AM05 gives a (1 0 0) slab of LaNi2Ge2 (lanthanum nickel germanide) (I4/mmm) (film 4.2 angstroms in thickness) an average DOS within approximately ±0.2 eV of the Fermi level of 0.849 states/eV per atom. r²SCAN predicts that a (1 0 0) slab of MgFeF4 (magnesium iron fluoride) (Cmmm) (film 10.0 angstroms in thickness) has an ionization energy of 4.53 eV. RPBE gives LaY2AlO6 (lanthanum yttrium aluminum oxide) (Cmc21) (remark: doubtful: it includes the strain energy of another functional's geometry) a formation enthalpy of -3.30 eV/atom. PET-MAD-S 1.6 (machine-learned potential) gives Ga6P2As3Sb (Cm) a formation enthalpy of -0.41 eV/atom. SevenNet-l3i5 (machine-learned potential) gives ZrSiC2 (P63mc) a Voigt–Reuss–Hill shear modulus of 44.68 GPa, an isotropic Young's modulus in the Voigt–Reuss–Hill (VRH) scheme of 121.4 GPa, an elastic modulus C11 of 245.8 GPa, an elastic modulus C12 of 107.3 GPa, an elastic modulus C13 of 88.91 GPa and an elastic modulus C33 of 231.6 GPa. GGA-PBEsol predicts that B2 TiOs(1 1 0) surface (film 8.7 angstroms in thickness) has an average DOS within approximately ±0.2 eV of the Fermi level of 0.702 states/eV per atom. revTPSS predicts that a sheet of MgI2O6 (P3) (1 monolayer) (remark: doubtful: it includes the strain energy of another functional's geometry) has a formation enthalpy of -0.80 eV/atom. GGA-PBE predicts that a neutral As-on-Se antisite (next to 1 Sb) in a sheet of As2Sb2Se3Te3 (30-atom cell) has an out-of-plane distance between the outermost atoms of 4.092 angstrom, an average outward relaxation of the first-neighbor shell around the defect of 0.007 angstrom and a maximum displacement of a host atom from its unrelaxed position of 0.229 angstrom. GGA-PBE predicts that a neutral lithium interstitial defect in 3C-SiC (F-43m) (32-atom host supercell) (remark: doubtful: the moment doesn't fit the electron count, so bands are partly filled on this k-mesh) has a total magnetization of the cell of 0.777 μB and a maximum local spin moment of 0.011 μB. GGA-PBEsol gives a sheet of FeBr2 (iron bromide) an a of 3.634 angstrom and an out-of-plane distance between the outermost atoms of 2.997 angstrom. GGA-PBE predicts that a (11-20) slab of GaAlO3 (gallium aluminum oxide) (R3c) (film 7.3 angstroms in thickness) has an ionization energy of 7.04 eV. r²SCAN+rVV10 gives Zr2InC MAX phase(11-20) surface (P63/mmc) (film 5.0 angstroms in thickness) a theoretical band gap of 0.00 eV. r²SCAN gives IrCo3Si4 (iridium cobalt silicide) (R3) an a of 6.339 angstrom and a cell length c of 7.793 angstrom. SevenNet-l3i5 (machine-learned potential) gives a chlorine-on-oxygen substitution (site 3 of 6) in Pb3ZrTi2O9 (lead zirconium titanium oxide) (Cm) (1 in every 18 substituted) (remark: doubtful: it relaxed to a cell whose proportions differ from the given one's by over 8%) a substitution energy of 2.10 eV. LDA gives CoAg (P-6m2) a total magnetic moment per atom of 0.80 Bohr magnetons per atom. vdW-DF gives a (11-20) film of GaAlP2 (about 8 Å thick ({110} on the underlying cubic axes)) an ionization energy of 5.63 eV.